First-principles data

* trigonal Cs<sub>3</sub>BiPa<sub>2</sub>O<sub>9</sub> in P-3m1: r²SCAN E_above_hull 18 meV/atom, cohesive energy E<sub>c</sub> 5.44 eV/atom, density 7.98 g/cc, formation energy with SOC -2.581 eV/atom